First-principles data

| formula | symmetry | theory | result |
|---|---|---|---|
| Cs2NaAmF6 | Fm-3m | r²SCAN | μ_Am 5.37 μ_B |
| RbTi2Cl8 | P-1 | r2SCAN+U+rVV10 | μ_Ti 0.43 μ_B |